francium cesium platinum hydride (FrCs3Pt2H4) (Amm2, #38) by MS2 => calculated band-gap energy 1.5 eV
intermetallic Co2Pt8ZnCd (I4/mmm, #139), at 5 GPa by hybrid DFT (HSE06) => calculated band-gap energy 0.0 eV
GeCl3 (R-3) by r²SCAN+D3(BJ) => calculated band-gap energy 4.0 eV
AgYSSe (Cmm2, #35), +2.25% uniaxial strain along [010] by DFT-PBEsol => calculated band-gap energy 0.8 eV
ZrSi2-type hafnium digermanide, -0.75% biaxial strain in the (001) plane by HISS => calculated band-gap energy 0.0 eV; vs lab value: unstrained HfGe2 (Cmcm): band gap 0 eV (a metal, no gap)
3C-SiC (F-43m), -0.5% biaxial strain in the (111) plane by GFN1-xTB (tight binding) => calculated band-gap energy 1.9 eV; vs lab value: unstrained SiC (3C, F-43m): band gap 2.39 eV
AlGeO3 (P-31m, #162) by DSH+SOC => calculated band-gap energy 6.7 eV
intermetallic Sc2Co3Ir (R-3m, #166) by WC => calculated band-gap energy 0.0 eV
sodium scandium titanium oxide (NaScTi2O6) (R3, #146) by DFT (r2SCAN) => calculated band-gap energy 3.7 eV
TaV3CN3 (P4mm) by hybrid DFT (HSE06) => calculated band-gap energy 0.0 eV
SnBaSSe (Pmm2, #25), on the lattice of SrSnSSe by MS2 => calculated band-gap energy 0.2 eV
In2AlGaSe4 (I-42m) by BEEF-vdW (remark: doubtful: the gap is so narrow that the bands may be crossed or inverted) => calculated band-gap energy 0.1 eV
ordered LaAl0.25Ga0.75 (Cm, #8), +2% biaxial strain in the (001) plane by hybrid DFT (HSE06) => calculated band-gap energy 0.0 eV
Fr6H2BrCl3 (Cm, #8), -3% biaxial strain in the (100) plane by HISS => calculated band-gap energy 4.0 eV
cadmium mercury zinc selenide (CdHg2Zn2Se5) (R3m, #160), +2.4% biaxial strain in the (0001) plane by BLYP => calculated band-gap energy 0.0 eV
Sr2CuZn (R3m), +2.4% uniaxial strain along [11-20] by DFT-PBEsol => calculated band-gap energy 0.0 eV
CN (Pnnm), +0.5% biaxial strain in the (010) plane by DFT-PBEsol => calculated band-gap energy 3.7 eV
CdPbSTe (P3m1, #156) by PBEsol+D3(BJ) => calculated band-gap energy 0.5 eV
PbCd2SeTe2 (Cm), -0.75% uniaxial strain along [010] by HSEsol => calculated band-gap energy 1.8 eV
Th2N2Se (P-3m1, #164), -2% uniaxial strain along [1-100] by hybrid DFT (HSE06) => calculated band-gap energy 2.3 eV
Ti4Pt4In2BiSb (I-4) by hybrid DFT (HSE06) => calculated band-gap energy 1.2 eV
PbIn2Br2I2 (C2/m, #12), +2.4% biaxial strain in the (100) plane by M05 => calculated band-gap energy 2.9 eV
TiRuAl2 (Fm-3m) by N12 => calculated band-gap energy 0.0 eV
delafossite CoCuO2 (R-3m, #166) by SG4 => calculated band-gap energy 0.5 eV